MoF4 on Mo(321); optB88-vdW//rev-vdW-DF2 (remark: the same calculation in rev-vdW-DF2 missed its lab check on binding energies; some starts fell apart, so it may be short-lived); adsorption Gibbs free energy ΔG_ads(T, p) at T = 200 °C and p = 10 Pa, harmonic approximation -3.71 eV; adsorption Gibbs free energy ΔG_ads(T, p) at T = 300 °C and p = 10 Pa, harmonic approximation -3.41 eV; adsorption Gibbs free energy ΔG_ads(T, p) at T = 400 °C and p = 10 Pa, harmonic approximation -3.10 eV